Simulation summary

LAK run on VO2 (vanadium dioxide) (space group Fm-3m), at 6 GPa finished: mean density of states in a window of roughly ±0.2 eV centred on EF = 0.611 states/eV per atom, avg. Fermi velocity vF = 1.473 10⁵ m/s, spin polarisation of the electronic states near the Fermi level = 100 %, maximum site-projected spin moment = 1.188 Bohr magnetons